compound; theory; result
tetragonal Ba2PbO4(001)/cubic ZrO2(111); r2SCAN+rVV10 with HSE06 band edges; "VBO (Ba2PbO4 relative to ZrO2) 0.281 eV; CBO (Ba2PbO4 relative to ZrO2) -2.31 eV"
hexagonal MoSe2(0001)/tetragonal Cu2CdGeSe4(001); r2SCAN+rVV10 with HSE06 band edges; "VBO (MoSe2 relative to Cu2CdGeSe4) -0.466 eV; CBO (MoSe2 relative to Cu2CdGeSe4) 0.108 eV"
cubic Cs2PbCl6(100)/cubic BP(100); r2SCAN+rVV10 with HSE06 band edges; "VBO (Cs2PbCl6 relative to BP) -1.43 eV; CBO (Cs2PbCl6 relative to BP) -0.961 eV"
pyroxene-type BiGaO3(001)/cubic LaAlO3(100); r2SCAN+rVV10 with HSE06 band edges; "VBO (BiGaO3 relative to LaAlO3) 0.748 eV; CBO (BiGaO3 relative to LaAlO3) -1.18 eV"
cubic SrO(100)/cubic BeSe(100); r2SCAN+rVV10 with HSE06 band edges; "VBO (SrO relative to BeSe) -1.94 eV; CBO (SrO relative to BeSe) -0.501 eV"
stannite-type Cu2CdGeTe4(001)/tetragonal BaZrN2(001); r2SCAN+rVV10 with HSE06 band edges; "VBO (Cu2CdGeTe4 relative to BaZrN2) 0.106 eV; CBO (Cu2CdGeTe4 relative to BaZrN2) -1.35 eV"
F-43m BN(110) on Cmcm Ca3VN3(100), fit 2; r2SCAN+rVV10 with HSE06 band edges; "VBO (BN relative to Ca3VN3) -3.68 eV; CBO (BN relative to Ca3VN3) 0.202 eV"
I-42d MgGeAs2(110) on P42/mnm GeO2(100); r2SCAN+rVV10 with HSE06 band edges; "VBO (MgGeAs2 relative to GeO2) 2.74 eV; CBO (MgGeAs2 relative to GeO2) 0.500 eV"